* shorted capacitor of wurtzite Al0.67Sc0.33N (0001) on Mo(110) and under Ru(0001), 8 cation planes thick, ordered alloy with zigzag chains of the rarer cation, bcc Mo and hcp Ru strained to fit the film, abrupt single-domain model, polarized toward the top interface: HSE06 band edges on the r2SCAN+rVV10 line-up (remark: this method missed its lab check) electron injection barrier at the electrode from which the polarization points away 1.41 eV, conduction-band offset from the electrode Fermi level (P toward the interface) 1.94 eV, hole barrier height for polarization directed away from the interface 2.86 eV, p-type Schottky barrier with polarisation pointing towards the interface 2.33 eV
* ferroelectric orthorhombic (Pca2_1) Hf$_{0.5}$Zr$_{0.5}$O$_{2}$(111) sandwiched between short-circuited Ir(111) electrodes, 6 cation planes thick, ordered alloy, fcc Ir strained to fit the film, abrupt single-domain model, polarization counted from cubic fluorite, with 1/2 H added for each outermost cation at its top interface, polarized away from the top interface: RPBE on r2SCAN+rVV10 geometries (remark: the same calculation in HSE06 missed its lab check) electron injection barrier at the electrode from which the polarization points away 1.96 eV, conduction-band offset from the electrode Fermi level (P toward the interface) 2.05 eV, hole barrier height for polarization directed away from the interface 2.16 eV, p-type Schottky barrier with polarisation pointing towards the interface 2.07 eV
* (001)-oriented polar orthorhombic Hf$_{0.5}$Zr$_{0.5}$O$_{2}$ (space group Pca2_1) between short-circuited titanium-terminated TiN(111) electrodes, 8 cation planes, ordered alloy model, TiN in the rock-salt structure strained to fit the film, abrupt interfaces with a single polar domain, P counted from cubic fluorite, top-interface first electrode plane with its metal swapped for Pt, polarized toward the top interface: RPBE on r2SCAN+rVV10 geometries (remark: the same calculation in HSE06 missed its lab check; an electrode reconstructed) electron injection barrier at the electrode from which the polarization points away 0.99 eV, conduction-band offset from the electrode Fermi level (P toward the interface) 2.57 eV, hole barrier height for polarization directed away from the interface 3.21 eV, p-type Schottky barrier with polarisation pointing towards the interface 1.63 eV
* ferroelectric o-phase (Pca21) HfO$_{2}$ (001) layer between two grounded Mo (110) contacts, 8 cation planes thick, bcc Mo strained to fit the film, abrupt single-domain model, polarization counted from cubic fluorite, with 1/2 O added for each outermost cation at its top interface, polarized away from the top interface: TASK on r2SCAN+rVV10 geometries (remark: the same calculation in HSE06 missed its lab check) electron injection barrier at the electrode from which the polarization points away 2.24 eV, conduction-band offset from the electrode Fermi level (P toward the interface) 2.88 eV, hole barrier height for polarization directed away from the interface 3.62 eV, p-type Schottky barrier with polarisation pointing towards the interface 2.99 eV
* wurtzite Al$_{0.67}$Sc$_{0.33}$N(0001) capacitor with short-circuited Pt(111) electrodes, N = 8 cation planes, ordered alloy, minority cation in zigzag chains, fcc Pt strained to the film, abrupt monodomain model, Hf in all outermost cation sites at the top interface, polarization directed toward the bottom interface: RPBE on r2SCAN+rVV10 geometries (remark: the same calculation in HSE06 missed its lab check) electron injection barrier at the electrode from which the polarization points away 2.25 eV, conduction-band offset from the electrode Fermi level (P toward the interface) 1.71 eV, hole barrier height for polarization directed away from the interface 0.40 eV, p-type Schottky barrier with polarisation pointing towards the interface 0.95 eV
* ferroelectric o-phase (Pca21) HfO$_{2}$ (001) layer between two grounded W (110) contacts, 8-cation-plane slab, bcc W in-plane strained to the film, sharp interfaces, single domain, polarization measured from the cubic fluorite phase, top interface carrying 1/2 fewer O and 1/2 extra N per outermost cation, P toward the top interface: LDA on r2SCAN+rVV10 geometries (remark: the same calculation in HSE06 missed its lab check) electron injection barrier at the electrode from which the polarization points away 1.38 eV, conduction-band offset from the electrode Fermi level (P toward the interface) 1.11 eV, hole barrier height for polarization directed away from the interface 2.90 eV, p-type Schottky barrier with polarisation pointing towards the interface 3.18 eV
* short-circuited Rh(110)/ZrO$_{2}$(001)/Rh(110) capacitor with a monoclinic (P21/c) film, 8-cation-layer film on the polar-phase lattice, 2-fold axis a parallel to the polar phase's long axis, fcc Rh coherently strained to the film, sharp interfaces, monodomain: PBEsol with a finer k-mesh on r2SCAN+rVV10 geometries (remark: the same calculation in HSE06 missed its lab check) electron barrier height averaged over both interfaces 1.15 eV, two-interface average hole barrier Φ$_{h}$ 2.50 eV
* wurtzite Al$_{0.86}$Sc$_{0.14}$N(0001) capacitor with short-circuited Ni(111) electrodes, single-domain ordered-alloy slab with 8 cation planes, minority cations forming zigzag chains, fcc nickel strained to fit the slab, atomically abrupt interfaces: LDA on r2SCAN+rVV10 geometries (remark: the same calculation in HSE06 missed its lab check) electron injection barrier at the electrode from which the polarization points away 1.70 eV, conduction-band offset from the electrode Fermi level (P toward the interface) 1.93 eV, hole barrier height for polarization directed away from the interface 1.66 eV, p-type Schottky barrier with polarisation pointing towards the interface 1.43 eV